monoclinic Al2AuPdTa2 in C2/m | EAM (force field) (remark: doubtful: it relaxed to a cell whose proportions differ from the given one's by over 8%) | incompressibility 151 GPa
tetragonal ordered In0.2Al0.8Sb0.6As0.4 in I-4m2 | PET-OMAD-S (machine-learned potential) | incompressibility 54 GPa
triclinic AgCdCuGeS3Se in P1 | PET-OMat-S (machine-learned potential) | incompressibility 58 GPa
La2SbAs in P4/mmm | PET-OMAD-S (machine-learned potential) | incompressibility 69 GPa
orthorhombic CuLiSc4 in Cmmm | PET-OMat-S (machine-learned potential) | incompressibility 54 GPa
In4NAs2Bi in P3m1 | DFT (PBEsol) | incompressibility 53 GPa
rhombohedral C2Nb3 in R-3c | PET-OMAD-S (machine-learned potential) | incompressibility 243 GPa
monoclinic Ag2HgSSiTe3 in Cm | DFT (PBEsol) | incompressibility 34 GPa
TiCuAg in I4mm | hybrid DFT (HSE06) | incompressibility 122 GPa
CsInS2 in R-3m | DFT (LDA) | incompressibility 53 GPa
La2Ni3Ge in P-6m2 | DFT (PBEsol) | incompressibility 97 GPa
monoclinic AlGaS2Te in Cc | PET-OMAD-S (machine-learned potential) | incompressibility 28 GPa